Computed values

Crystal  Space group  Method  Remark  Highest optical phonon frequency at Γ [cm^-1]
Ta2Mo  P-3m1  EAM (force field)  without LO-TO splitting  213
trigonal Fe3Co5  #156  PET-OMat-S (machine-learned potential)  without LO-TO splitting  270
tetragonal YPtAg2  #139  PET-OMAD-S (machine-learned potential)  without LO-TO splitting  190
In4GaAs2Sb3  Imm2  PBEsol  without LO-TO splitting  214
tetragonal BaZrIr  #129  PBEsol  without LO-TO splitting  211
Au2ZnAl2  Pmmn  PET-MAD-S 1.6 (machine-learned potential)  without LO-TO splitting  291
cubic RbKNaSb  #216  PET-OMat-S (machine-learned potential)  without LO-TO splitting  120
monoclinic Ba2CaB2S6  #12  SevenNet-l3i5 (machine-learned potential)  without LO-TO splitting  836
hexagonal Sc3Pt3CuGe2  #189  PET-MAD-S 1.6 (machine-learned potential)  without LO-TO splitting  266
monoclinic Pd5Ni7  #12  MEAM (force field)  without LO-TO splitting  252
rhombohedral Rh2Ni3  #166  SevenNet-l3i5 (machine-learned potential)  without LO-TO splitting  299
monoclinic Sb2Te5  #12  r2SCAN+D3(BJ)  without LO-TO splitting  186
Cd2HgSeTe2  Cm  PBEsol  without LO-TO splitting  176
monoclinic Ta5Co  #12  PBEsol  without LO-TO splitting  195
trigonal CsAgTeCl6  #149  PBEsol  without LO-TO splitting  274
tetragonal MnPtCu2  #139  PET-OMat-S (machine-learned potential)  without LO-TO splitting  227